Computed values

compound  symmetry  functional  calculated direct band gap [eV]
C6H8I4Hg2N2  P-1  HSE06+D3  3.668